According to DFT-LDA, AlNiCoNb [F4̄3m] (remark: doubtful) has a maximum spin magnetic moment on a single atom of 0.000 Bohr magnetons.

According to PBEsol+DMFT, CuLaN₃ [R3̄m] has a highest long-lived on-site d-electron moment in the paramagnetic (PM) phase of 0.014 Bohr magnetons, a max. d-shell μ_inst of 0.665 Bohr magnetons and an effective mass enhancement of 1.002.

At the PET-OMat-S (machine-learned potential) level, Sn₂CuPd₉ [P4/mmm] shows an average volume per atom of 15.8 Å3/atom.

At the hybrid DFT (HSE06) level, wolframite-type MoNiO₄ (+0.8% uniaxial strain along [010]) shows an average volume per atom of 10.6 Å3/atom.

At the DFT (PBEsol) level, BiNb₂O₆ [C2/m] shows a formation energy of -2.28 eV per atom.

At the DFT (r2SCAN) level, PdRh₅ [P3̄m1] shows a mass per unit volume of 12.31 g cm⁻³, a mean NN distance of 2.678 angstrom, a unit cell dimension a of 2.702 angstrom, a c of 13.25 angstrom and a mean bond length between the Rh site and its 12 nearest neighbours of 2.698 angstrom.

According to PET-OMAD-S (machine-learned potential), W₂Pb₂N₅ [C2/m] has an average volume per atom of 16.2 Å3/atom.

At the DFT (PBEsol) level, SnMgF₆ [P312] shows a static dielectric constant of 5.3.